Phosphorus replacing sulfur (site 4 of 4) in trigonal Hf$_{2}$SnS$_{4}$Se$_{2}$ (P3m1, No. 156) (on 1 of 16 sublattice sites) was studied in rVV10 (remark: doubtful: the moment doesn't fit the electron count, so bands are partly filled on this k-mesh), where its net spin moment of the cell equals 0.569 μB and its largest spin moment on one atom equals 0.108 μB.
Cu2HfSeS2 (P21/m) was studied in HSE06, where its onset of strong absorption (10 per μm) equals 2.657 eV, its reflectance at 589 nm equals 28.30 %, its refractive index at 589 nm equals 3.263, its extinction coefficient at 589 nm equals 0.172, its refractive index at 193 nm equals 2.064 and its extinction coefficient at 193 nm equals 1.357.
Within r2SCAN, monoclinic La$_{2}$Pt$_{8}$P (Cm, No. 8) is found to have a lattice constant a of 5.441 Å, a lattice constant b of 17.59 Å and a lattice constant c of 4.280 Å.
A thin film exposing the (110) face of MgZrPd$_{2}$ (around 9 angstroms thick, outermost magnesium swapped out for tin) was studied in optB86b-vdW (remark: doubtful), where its density of states within about 0.2 eV of the Fermi level equals 0.749 states/eV per atom.
Within PBEsol+DMFT, carbon replacing nitrogen (site 2 of 3) in tetragonal Ti$_{8}$N$_{4}$O (P-4m2, No. 115) (on 1 of 8 sublattice sites) is found to have a largest lasting moment of a d shell in the paramagnet of 0.165 μB and a largest instantaneous moment of a d shell of 1.587 μB.
monoclinic MgAg$_{8}$Sn$_{2}$ (C2/m, No. 12) was studied in HSEsol, where its density of states within about 0.4 eV of the Fermi level equals 0.231 states/eV per atom.
monoclinic ordered ZrTaSe$_{3.5}$S$_{0.5}$ (Pm, No. 6) (dopants close together) was studied in rVV10 (remark: doubtful: the cell, or its vacuum, may be too small for this result), where its interaction energy of the pair (negative for attraction) equals 0.011 eV.
Within r²SCAN+SOC, gallium replacing gold (next to 3 In and 6 Lu) in trigonal LuAuIn (P31m, No. 157) (on 1 of 9 sublattice sites) is found to have a density of states within about 0.4 eV of the Fermi level of 0.333 states/eV per atom.